Calculated properties

vdW-DF2 run on rhombohedral MgCdSe₂ in R3m finished: calculated smallest valence-to-conduction band gap at the same k-point = 0.765 eV